First-principles data

Compound & Symmetry & Functional & Lowest direct band-to-band transition energy minus band gap in DD-r2SCANH [eV] \\
\hline
Pb$_2$ZnWO$_6$ & No. 148 & DD-r2SCANH with spin-orbit coupling & 0.32 \\
GaSe & No. 12 & DD-r2SCANH with spin-orbit coupling & 0.01 \\
LiLaB$_2$O$_5$ & No. 20 & DD-r2SCANH with spin-orbit coupling & 0.22 \\
Pd$_3$P$_2$S$_8$ & No. 164 & DD-r2SCANH with spin-orbit coupling & 0.22 \\
LiReO$_4$ & No. 82 & DD-r2SCANH with spin-orbit coupling & 0.07 \\
Rh$_2$O$_3$ & No. 70 & DD-r2SCANH with spin-orbit coupling & 0.08 \\
TaOIBr & C2/m & DD-r2SCANH with spin-orbit coupling & 0.20 \\
1T-TiS2 & P-3m1 & DD-r2SCANH & 0.47 \\
NaAlSi$_3$O$_8$ & No. 81 & DD-r2SCANH & 0.00 \\
Ba$_3$Hf$_2$GeO$_9$ & No. 164 & DD-r2SCANH with spin-orbit coupling & 0.21 \\
Ca$_2$SnO$_4$ & No. 55 & DD-r2SCANH with spin-orbit coupling & 0.11 \\
B$_3$O$_4$F & No. 29 & DD-r2SCANH & 0.22 \\